Simulation summary

Calculations on Na on Sr's site next to Na on Sr's site in tetragonal SrTiO3 [I4/mcm] (charge -1, spin 1/2, about C1 symmetry, nucleus: Na with 11 O at 2.60 to 2.97 Å, part of the defect, 6.19 Å from the atom with the most spin) with hybrid DFT (HSE06) (remark: this charge is never the stable one; some of the distortion may be the host's own; the isotropic part lacks core polarization) yield a smallest-magnitude principal value of the ²³Na hyperfine tensor of -0.06 MHz, an intermediate-magnitude principal value of the ²³Na hyperfine tensor of -0.10 MHz and a ²³Na A-tensor eigenvalue with the largest absolute value of 0.16 MHz.